Calculated properties

Compound & Symmetry & Case & Functional & Atomic volume [Å^3/atom] \\
\hline
Ba2Au4Zn3Ga & P-4m2, no. 115 & - & r²SCAN & 22.7 \\
RhGa2Al6 & P-62m, no. 189 & - & MACE-MPA-0 (machine-learned potential) & 16.3 \\
MoCuAl2 & P4/mmm, no. 123 & -2.4% biaxial strain in the (100) plane & rSCAN & 13.6 \\
Sc2ZrNiCu2Al3 & Amm2 & - & r2SCAN+rVV10 & 16.1 \\